Simulation summary

CuO2F [C222_1]
functional: vdW-DF-C09
average volume per atom: 10.1 Å³ per atom

MgNa4Si2Se6 [C2], uniaxial [100] strain of -3%
functional: LAK
remark: doubtful
reciprocal of the direction-averaged inverse hole effective mass: 1.449 mₑ